compound  space group  case  method  energy relative to the unstrained cell [meV/atom]  uniaxial stress, positive in tension [GPa]
In2AlGaSe6  P1  +2.25% uniaxial strain along [001], other dimensions held  DFT (r2SCAN)  2.687  1.456
alpha-Ga4GeO8  C2/m  +3% uniaxial strain along [010], other dimensions held  MACE-MPA-0 (machine-learned potential)  10.06  9.274